Computed values

Crystal, Symmetry, Case, Method, Remark, Result
CdIn, Cmmm, -, rev-vdW-DF2, -, ΔHf 0.03 eV/atom
tetragonal Hf2CaSrO6, I-42m, -3.6% biaxial strain parallel to (001), DFT-PBEsol, -, calculated energy band gap 4.09 eV
Pt2NiAg2Cu7, Pmm2, "+2% biaxial strain in the (001) plane, other dimensions held", RPBE, -, DOS within ~0.4 eV of EF 0.465 states/eV per atom
monoclinic TiHfI8, P2, -, DFT (r2SCAN), doubtful, electron effective mass m* 2.42 m₀